| Crystal | Case | Method | Remark | In 1s XPS binding energy shift (initial-state approximation) referenced to the mean of all In sites in the defect-free film [eV] | In 1s binding energy shift without final-state effects, relative to the same atom in the absence of the defect [eV] |
|---|---|---|---|---|---|
| amorphous InGaZnO4 of low density (5.53 g/cm³) | In atom (bonded to 6 O; 3.83 Å from the defect) at an O vacancy (charge 0; the missing O was bonded to 2 In and 2 Zn; nearest metals In at 1.6 Å, In at 1.9 Å, Zn at 2.4 Å, Zn at 3.1 Å and Ga at 3.6 Å) | r2SCAN | not checked against measurements; a learned potential made the glass; with the core hole its sign may differ | -0.37 | -0.13 |